* Pb4SeTeS2 (Cmmm): DFT-r2SCAN energy of formation -0.59 eV per atom
* Ca₂Au₈Sn (No. 2): DFT-r2SCAN density of states within about 0.4 eV of the Fermi level 0.322 states/eV per atom
* Ti₃Sn₂N₅ (No. 12), (100) facet, 15.0 Å thick film: DFT-PBEsol surface energy -0.70 J/m²
* Ca₄Mg₂CoRh₃ (No. 5): HISS theoretical band gap 0.00 eV